DFT results

SiO2(101) (α-cristobalite, 4.9 single silanols/nm²), reaction O-AlMe2* + AcOH → O-AlMe(OAc)* + CH4 (co-reactant's ligand exchange; following O-H* + AlMe3 → O-AlMe2* + CH4; the grafted Al is bonded to one O and one OH of the surface), cell area 1.63 nm² by HSE06-D3(BJ)//r2SCAN+rVV10 (remark: not checked against measurements; includes a rearrangement of the surface) → energy of adsorption of the unreacted species (exothermic taken as negative) -1.00 eV
α-AlF3(01-12) at its fivefold site, ligand transfer F* + AlCl(CH3)2 → Cl* + AlF(CH3)2, which hands Cl to a top Al atom (originally bonded to 5 F), 1.92 nm² cell by rev-vdW-DF2//r2SCAN+rVV10 (remark: not checked against measurements) → adsorption energy of the unreacted molecule (negative = exothermic) -1.92 eV